Simulation summary

1. BaCaTi$_{2}$O$_{6}$ in Amm2, +1% biaxial strain parallel to (001): PBE (remark: without LO-TO splitting) maximum zone-center phonon frequency (no LO-TO splitting) 699 cm-1
2. TiMoPt3Co3 in P-4m2: MACE-MPA-0 (machine-learned potential) K$_{0}$ 242 GPa